DFT results

Ba3Cu4P4 (P-3m1), B substituting for P (3-fold site), 1 in 12 / HSE / electronic density of states near the Fermi level (within about 0.4 eV) 0.409 states/eV per atom
cubic VCo₃ (Pm3̄m) / WC+SOC / electronic density of states near the Fermi level (within about 0.4 eV) 1.003 states/eV per atom
monoclinic Pt₈GaCu₇ (P2/m), long dopant–dopant distance / r²SCAN / electronic density of states near the Fermi level (within about 0.4 eV) 0.461 states/eV per atom
tetragonal WGe₂ (tungsten digermanide) (I4/mmm) / DFT-LDA / electronic density of states near the Fermi level (within about 0.4 eV) 0.277 states/eV per atom